Calculated properties

Task: estimate the r²SCAN result for the (101) surface of BaPd2In (Pnma).
Answer: work function 2.40 eV

Task: estimate the derived from diffusion Monte Carlo on cohesion (with LDA's fixed nodes) and from the RPA on formation and cohesion (on r2SCAN's orbitals) result for CaSO4 (Pnma).
Answer: shortfall of the RPA's cohesive energy 0.28 eV per atom

Q: What does r2SCAN+DMFT at 600 K, paramagnetic give for Zn2GaCr3Se8 (R-3m) (double counting: following, kelvin: 600)?
A: The paramagnet's gap by DMFT is 1.2 eV, the paramagnet's largest lasting local moment along one axis by DMFT is 3.17 μB and the largest instantaneous local moment along one axis by DMFT is 3.37 μB.

Task: estimate the HSE06 fit to orders, Monte Carlo result for the thallium iron oxide Tl3FeO6 (No. 148) (transition: Curie).
Answer: Curie temperature by the fit to orders in HSE06 25 K

Q: What does r²SCAN give for the calcium iridium silicide CaIr3Si2 (No. 74)?
A: The energy of formation is -0.88 eV/atom.

Q: What does r²SCAN give for Pd5TlAs (P4/mmm)?
A: The density is 11.66 g/cm³, the energy above competing phases is -56 meV/atom, the cohesive energy is 4.01 eV/atom and the states at Fermi level is 0.15 per eV per atom.

Task: estimate the diffusion Monte Carlo on cohesion (with LDA's fixed nodes) result for farringtonite Mg3(PO4)2 (P21/c).
Answer: cohesive energy by diffusion Monte Carlo 5.49 eV per atom

Task: estimate the r²SCAN result for YTi4N6 (Cmcm).
Answer: volume 10.5 Å³/atom